PET-MAD-S 1.6+D3(BJ) (machine-learned potential) gives NaCaP (P-62m) an incompressibility of 49 GPa.

PET-MAD-S 1.6 (machine-learned potential) predicts that Cu1 Pd1 Zr1 (No. 107) has an incompressibility of 127 GPa.

r2SCAN predicts that Ge2 Hg1 Mg1 Te4 (No. 10) has an incompressibility of 51 GPa.

MACE-MPA-0 (machine-learned potential) predicts that MoSi2C3 (P63mc) has an incompressibility of 180 GPa.

PET-OMAD-S (machine-learned potential) gives C4 Ge1 Sn1 (No. 156) an incompressibility of 144 GPa.

PBEsol predicts that Mg3PtZn3Ge2 (P-62m) has an incompressibility of 81 GPa.

PET-OMat-S (machine-learned potential) gives C1 Li1 Sc1 (No. 216) an incompressibility of 115 GPa.

PET-MAD-S 1.6 (machine-learned potential) predicts that Cd1 Li2 S2 Se1 Si1 Te1 (No. 1) has an incompressibility of 39 GPa.